DFT results

Task: estimate the PBEsol result for Hg2Zn3SeTe4 (space group R3m).
Answer: mean atomic volume 29.4 Å³ per atom

Q: What does r2SCAN+rVV10+SOC give for CuGa4AlTe8 (space group P-42m)?
A: The reciprocal of the direction-averaged inverse hole effective mass is 0.193 m_0.

Q: What does PBEsol give for GaVO4 (space group C2/m)?
A: The orientationally averaged electronic relative permittivity εr,∞ is 5.628 and the long-wavelength refractive index n∞ averaged over polarisation directions is 2.372.

Q: What does HSE06 give for MgCd2S2Te (space group P3m1) ((0001) biaxial strain, ε = +1.5%)?
A: The mean atomic volume is 28.2 Å³ per atom.

Q: What does r2SCAN give for Y2ScPt6Pd3 (space group C2/m) (+1.5% biaxial strain in the (010) plane, other dimensions held)?
A: The mean nearest-neighbor separation is 2.837 Å, the d_min(Y–first shell) is 2.855 Å and the d_max from Y to its first coordination shell is 2.943 Å.

Task: estimate the PET-MAD-S 1.6 (machine-learned potential) result for BaSrCuAs2 (space group Cmc21) (remark: doubtful: it relaxed to a cell whose proportions differ from the given one's by over 8%; without LO-TO splitting).
Answer: highest Γ-point phonon frequency 211 cm^-1

Q: What does r2SCAN give for TiIrRhPt (space group Pmmm) (under uniaxial strain of +1.5% in the [100] direction)?
A: The density of states N(E) averaged over approximately EF ± 0.2 eV is 0.471 states/eV per atom, the average band velocity magnitude at EF is 5.407 10⁵ m/s, the energy difference ΔE with respect to the unstrained lattice is 3.172 meV per atom and the uniaxial stress (+ tensile, − compressive) is 4.675 GPa.

Task: estimate the LDA result for ZrPbTe (space group P4/nmm) (lattice fixed to that of ZrGeTe).
Answer: density of states N(E) averaged over approximately EF ± 0.2 eV 0.309 states/eV per atom

Q: What does PET-OMAD-S (machine-learned potential) give for In5GaAs2Sb4 (space group C2)?
A: The bulk modulus B is 45 GPa.

Task: estimate the r2SCAN result for LaRhPoO6 (space group P312).
Answer: electron band mass 1.47 m_0

Q: What does r2SCAN give for brookite TiO2 (space group Pbca) (under uniaxial strain of +1.6% in the [001] direction)?
A: The computed lowest direct band-gap energy E_dir is 2.753 eV.
In experiments on unstrained TiO2 (brookite, Pbca), the band gap is 3.0 eV.

Task: estimate the PBEsol result for MgPtPdSn (space group F-43m).
Answer: density of states N(E) averaged over approximately EF ± 0.2 eV 0.361 states/eV per atom, average band velocity magnitude at EF 9.261 10⁵ m/s, GH 33.77 GPa, VRH Young's modulus 93.83 GPa, single-crystal elastic constant C11 155.3 GPa and single-crystal elastic constant C12 134.5 GPa

Q: What does LAK give for CsIn4Cl5 (space group I4/m)?
A: The electron band mass is 0.64 m_0.

Task: estimate the HSE06 result for Si3GeO8 (space group P1).
Answer: frequency of the highest optical mode at Γ in the computed cell 1178 cm^-1 and enthalpy of mixing ΔH_mix from the I-4 end members SiO2 and GeO2 7.162 meV per atom

Task: estimate the PBEsol result for MnAlSi (space group I4mm) (remark: doubtful).
Answer: electron band mass 0.98 m_0

Task: estimate the r2SCAN+D3(BJ)-ATM result for ordered Si1.75Ge1.25P4 (space group P1) (remark: doubtful).
Answer: reciprocal of the direction-averaged inverse hole effective mass 1.698 m_0